Calculated properties

We ran r²SCAN+rVV10 on single Ca atom on suspended h-BN monolayer with a tetravacancy centred on one N whose 6 edge atoms are each terminated by one H (activated state for permeation through the membrane) and found that its shortest Ca-B distance is 2.78 Å and its sheet distortion energy (E_dist) is 1.37 eV.